Calculated properties

With DFT-r2SCAN, we obtain for orthorhombic Ag5SiS4 (Pmmn) an interband contribution to ε2 at 0.5 eV of 0.60, an interband contribution to ε2 at 0.75 eV of 0.03, an interband contribution to ε2 at 1 eV of 0.27, an interband contribution to ε2 at 1.25 eV of 0.75, an interband contribution to ε2 at 1.5 eV of 3.2 and an interband contribution to ε2 at 2 eV of 3.7.
With DFT-r2SCAN, we obtain for orthorhombic BaAg10In2 (Fmmm) an interband contribution to ε2 at 3 eV of 3.9 and an interband contribution to ε2 at 5 eV of 4.5.
Calculations on tetragonal Zn9GaAl2 (P4/mmm) with DFT-r2SCAN yield an interband contribution to ε2 at 0.5 eV of 124, an interband contribution to ε2 at 0.75 eV of 33, an interband contribution to ε2 at 1 eV of 14, an interband contribution to ε2 at 1.25 eV of 7.8, an interband contribution to ε2 at 1.5 eV of 5.0 and an interband contribution to ε2 at 2 eV of 5.9.
Calculations on orthorhombic YRuP (Pnma) with DFT-r2SCAN yield an interband contribution to ε2 at 0.5 eV of 20, an interband contribution to ε2 at 0.75 eV of 29, an interband contribution to ε2 at 1 eV of 33, an interband contribution to ε2 at 1.25 eV of 25, an interband contribution to ε2 at 1.5 eV of 22 and an interband contribution to ε2 at 2 eV of 13.
With DFT-r2SCAN, we obtain for hexagonal LaY2Si6 (P6/mmm) an interband contribution to ε2 at 3 eV of 8.5 and an interband contribution to ε2 at 5 eV of 9.3.
Calculations on tetragonal Mg5Zn2Sn (I4/mcm) with DFT-r2SCAN yield an interband contribution to ε2 at 3 eV of 9.6 and an interband contribution to ε2 at 5 eV of 1.8.
Calculations on monoclinic Sc2Ta (C2/m) with DFT-r2SCAN yield an interband contribution to ε2 at 0.5 eV of 40, an interband contribution to ε2 at 0.75 eV of 37, an interband contribution to ε2 at 1 eV of 37, an interband contribution to ε2 at 1.25 eV of 31, an interband contribution to ε2 at 1.5 eV of 31 and an interband contribution to ε2 at 2 eV of 28.
With DFT-r2SCAN, we obtain for Ti3NiAl2N (Fd-3m) an interband contribution to ε2 at 3 eV of 13 and an interband contribution to ε2 at 5 eV of 11.
With DFT-r2SCAN, we obtain for tetragonal CrIrPd2 (P4/mmm) an interband contribution to ε2 at 3 eV of 14 and an interband contribution to ε2 at 5 eV of 6.9.
Calculations on hexagonal Ti3Ni2In3 (P-62m) with DFT-r2SCAN yield an interband contribution to ε2 at 3 eV of 15 and an interband contribution to ε2 at 5 eV of 10.
With DFT-r2SCAN, we obtain for tetragonal Ba2Pt4Sn3As (P-4m2) an interband contribution to ε2 at 0.5 eV of 79, an interband contribution to ε2 at 0.75 eV of 38, an interband contribution to ε2 at 1 eV of 26, an interband contribution to ε2 at 1.25 eV of 34, an interband contribution to ε2 at 1.5 eV of 23 and an interband contribution to ε2 at 2 eV of 12.
With DFT-r2SCAN, we obtain for rhombohedral SrNi12Si6 (R-3m) an interband contribution to ε2 at 3 eV of 9.5 and an interband contribution to ε2 at 5 eV of 7.5.
Calculations on tetragonal ScZrPd2 (P4/mmm) with DFT-r2SCAN yield an interband contribution to ε2 at 3 eV of 5.1 and an interband contribution to ε2 at 5 eV of 13.
Calculations on Ca4Ga2Sn5 (P2/m) with DFT-r2SCAN yield an interband contribution to ε2 at 3 eV of 10 and an interband contribution to ε2 at 5 eV of 5.2.
Calculations on trigonal Ba2Au6Ge (P-3m1) with DFT-r2SCAN yield an interband contribution to ε2 at 0.5 eV of 63, an interband contribution to ε2 at 0.75 eV of 38, an interband contribution to ε2 at 1 eV of 31, an interband contribution to ε2 at 1.25 eV of 26, an interband contribution to ε2 at 1.5 eV of 21 and an interband contribution to ε2 at 2 eV of 17.
With DFT-r2SCAN, we obtain for hexagonal Ta2Fe3Ir (P63/mmc) an interband contribution to ε2 at 3 eV of 17 and an interband contribution to ε2 at 5 eV of 11.